Computed values

Within DFT-r2SCAN, K3Li2RhF9 (P-3m1) is found to have a computed energy gap of 0.4 eV.
Within DFT-HSE06, C12H8CuN8NiO4 (C2/c) is found to have a computed energy gap of 3.1 eV.
Within DFT-HSE06, FrInSe (Cmcm) is found to have a computed energy gap of 0.0 eV.
Within DFT-HSE06, MgBa2AsP (Cmc21) is found to have a computed energy gap of 1.4 eV.
Ru2BaSi2 (Fddd) was studied in DFT-r2SCAN, where its computed energy gap equals 0.0 eV.
Fe3Rh4Ir2 (C2/m) was studied in DFT-HSE06, where its computed energy gap equals 0.0 eV.
C4H7N3O2 (P21/c) was studied in DFT-HSE06, where its computed energy gap equals 4.8 eV.
Within DFT-HSE06, Y3MnS6 (Cmc21) is found to have a computed energy gap of 0.8 eV.
Na4GaNp3S8 (R-3m) was studied in DFT-HSE06, where its computed energy gap equals 0.0 eV.
Within DFT-HSE06, AmCuFrS3 (Cmcm) is found to have a computed energy gap of 0.0 eV.
Within GW (G0W0 from r2SCAN), Bi2Se2S (R3m) is found to have a computed energy gap of 1.1 eV.
Within GW (G0W0 from r2SCAN), Pt2SnS6 (C2/m) is found to have a computed energy gap of 2.0 eV.
Within DFT-r2SCAN, YCa5S6 (C2/m) is found to have a computed energy gap of 0.0 eV.
Cu2Sc6Ge (Immm) was studied in DFT-r2SCAN, where its computed energy gap equals 0.0 eV.
Rb2SOF4 (Cmcm) was studied in DFT-HSE06, where its computed energy gap equals 6.5 eV.
Within DFT-HSE06, HgAg2Cl4 (I-42m) is found to have a computed energy gap of 2.5 eV.
YGdBr3 (C2/m) was studied in r2SCAN+rVV10, where its computed energy gap equals 0.5 eV.
K3Os(SO2)(CN)4·H2O (P-1) was studied in DFT-HSE06, where its computed energy gap equals 3.5 eV.
ZnBaSb2 (Pnma) was studied in DFT-HSE06, where its computed energy gap equals 0.0 eV.
Within DFT-r2SCAN, Na5Os3O12 (P31m) is found to have a computed energy gap of 0.0 eV.
Within DFT-HSE06, BaBeTiO4 (Cm) is found to have a computed energy gap of 5.8 eV.
Ti5Te4 (I4/m) was studied in DFT-HSE06, where its computed energy gap equals 0.1 eV.
Within r2SCAN+U, CuCrP2O8 (P21/m) is found to have a computed energy gap of 0.1 eV.
Within DFT-HSE06, Y8PtTe4S3 (R-3m) is found to have a computed energy gap of 0.0 eV.